Simulation summary

gaseous NiF(iPr-amd) (name: (N,N'-diisopropylacetamidinato)fluoronickel) was studied in G0W0@ωB97X-D3(BJ)//ωB97X-D3(BJ) (remark: not checked against measurements), where its binding energy of occupied level 43 counted down from the HOMO, degenerate levels counted once equals 22.5 eV, its binding energy of occupied level 44 counted down from the HOMO, degenerate levels counted once equals 23.7 eV, its binding energy of occupied level 45 counted down from the HOMO, degenerate levels counted once equals 23.9 eV, its binding energy of occupied level 46 counted down from the HOMO, degenerate levels counted once equals 25.2 eV, its binding energy of occupied level 47 counted down from the HOMO, degenerate levels counted once equals 27.1 eV and its binding energy of occupied level 48 counted down from the HOMO, degenerate levels counted once equals 29.4 eV.
gaseous Ru(acac)(cod) (name: (acetylacetonato)(1,5-cyclooctadiene)ruthenium) was studied in G0W0@ωB97X-D3(BJ)//ωB97X-D3(BJ) (remark: not checked against measurements), where its binding energy of occupied level 43 counted down from the HOMO, degenerate levels counted once equals 31.1 eV.